Calculated properties

When Rb3AuSn4 in Pmmn is calculated with DFT (r2SCAN), the volume is 40 Å^3/atom. We ran AFQMC on cohesion (with the RPA's size correction) on CsAsF6 in R-3 and found that its AFQMC cohesive energy is 3.76 eV/atom and its relative correlation contribution to the cohesive energy is 39 %. We ran r2SCAN+rVV10 on zirconium triselenide (ZrSe<sub>3</sub>) in P2<sub>1</sub>/m and found that its formation energy per atom is -1.2 eV/atom. When TaTi<sub>4</sub>C<sub>4</sub> in I4/m is calculated with DFT (r2SCAN), the formation energy per atom is -0.9 eV/atom. We ran G₀W₀@r2SCAN, before the exciton on C<sub>18</sub>H<sub>5</sub>BO<sub>2</sub>NSClF<sub>10</sub> in P-1 and found that its calculated G0W0 band gap without excitonic effects is 6.27 eV. When Zr2TiN2 in C2/m is calculated with DFT (r2SCAN), the shear modulus μ is 123 GPa and the elastic modulus is 306 GPa. When SnAl<sub>2</sub>Te in I-42d is calculated with derived from DFT (r2SCAN), the r²SCAN bandgap before the G₀W₀ correction is 1.38 eV. We ran DFT (r2SCAN) on NiCuAl in P-3m1 and found that its net magnetic moment μ is 0.0 μB/atom. When Al<sub>2</sub>BeSiN<sub>4</sub> in I-42m is calculated with hybrid DFT (HSE06), the calculated bandgap is 4.7 eV. We ran hybrid DFT (HSE06) on Y<sub>2</sub>Se<sub>3</sub>O<sub>10</sub> in C2/c and found that its formation energy per atom is -1.8 eV/atom. When DyThNi4 in F-43m is calculated with DFT (r2SCAN), the D<sub>calc</sub> is 11.28 g/cm³, the energy above the convex hull of competing phases is 53 meV/atom and the DOS at E<sub>F</sub> is 0.67 per eV per atom. We ran r2SCAN+U on V<sub>3</sub>Cs<sub>2</sub>O<sub>8</sub> in P4bm and found that its shear modulus μ is 22 GPa and its elastic modulus is 55 GPa. We ran r2SCAN+rVV10 on Ag2CdSiTe3Se in P1 and found that its calculated bandgap is 1.1 eV. When AgAlO2 in P63/mmc is calculated with DFT (r2SCAN), the formation energy per atom is -2.2 eV/atom. We ran HSE06+D3 on defect chalcopyrite zinc gallium telluride and found that its volume is 29 Å^3/atom. We ran DFT (r2SCAN) on Ba2Cu6P5 in I4/mmm and found that its net magnetic moment μ is 0.0 μB/atom. We ran the RPA on the bulk modulus (on r2SCAN's orbitals) on B<sub>8</sub>O in Cm and found that its B<sub>RPA</sub> is 213.9 GPa. We ran DFT (r2SCAN) on BiLa<sub>3</sub>O<sub>6</sub> in P2<sub>1</sub>/m and found that its shear modulus μ is 39 GPa and its elastic modulus is 106 GPa. When orthorhombic calcium hafnate in Pnma is calculated with an optimally tuned hybrid (PBE-based, with a spin-orbit correction), the calculated difference between the minimum direct gap and the fundamental gap with the optimally tuned hybrid functional is 0.00 eV. When Sc<sub>4</sub>P<sub>3</sub>Te in P6<sub>3</sub>/mmc is calculated with DFT (r2SCAN), the volume is 20 Å^3/atom. When CuNiTi in I4mm is calculated with DFT (r2SCAN), the volume is 13 Å^3/atom. When Cr<sub>2</sub>PdO<sub>6</sub> in P4<sub>2</sub>/mnm is calculated with r2SCAN+U, the formation energy per atom is -1.6 eV/atom. We ran DFT (r2SCAN) on SiTeS in P21/c and found that its volume is 31 Å^3/atom. When Zn<sub>2</sub>CdCaTe<sub>4</sub> in I-42m is calculated with r2SCAN+rVV10, the volume is 33 Å^3/atom.